DFT results

rhombohedral YOF, Cr_i defect by r²SCAN (remark: a lower state may be missing) -> unpaired electrons (charge -1) 3, local moment on the Cr atom (charge +5, in its PAW sphere) 0.98 μB, local moment on the Cr atom (charge +4, in its PAW sphere) 1.81 μB, local moment on the Cr atom (charge +3, in its PAW sphere) 2.58 μB, local moment on the Cr atom (charge +2, in its PAW sphere) 3.36 μB, local moment on the Cr atom (charge +1, in its PAW sphere) 0.92 μB
ferroelectric LiTaO3, Pd_i defect by r²SCAN (remark: the spin is unsure; a lower state may be missing; the guest may have taken a host atom's site) -> unpaired electrons (charge +4) 0.0, unpaired electrons (charge +3) 1, unpaired electrons (charge +2) 2, unpaired electrons (charge +1) 1, unpaired electrons (charge 0) 0.0, local moment on the Pd atom (charge +3, in its PAW sphere) 0.61 μB
rutile GeO2, N_i defect by r²SCAN (remark: the spin is unsure; a lower state may be missing) -> unpaired electrons (charge +3) 0.0
stibnite Sb2S3 (Pnma), Mo on Sb's site, on the 4c site with 5 S neighbours at a mean 2.70 Å by r2SCAN+rVV10 (remark: the spin is unsure) -> unpaired electrons (charge +3) 0.0, unpaired electrons (charge +2) 1, unpaired electrons (charge +1) 2, unpaired electrons (charge 0) 3, unpaired electrons (charge -2) 3, local moment on the Mo atom (charge +2, in its PAW sphere) 0.93 μB